Simulation summary

bare Cu(111), surface Cu atom (bonded to 9 Cu, and to O of the adsorbate; 0.1 Å above the adsorbate-free surface's top heavy atom; one of 2 alike) beside the adsorbed product of the step Cu(acac)2 → Cu(acac)* + acac*, coverage 1.14 per nm²; r2SCAN+rVV10 (remark: the product may have lower forms); Cu-Cu bond length (min): 2.52 angstrom; largest bond length d(Cu–Cu): 2.58 angstrom; copper–oxygen bond distance to the adsorbate: 2.03 angstrom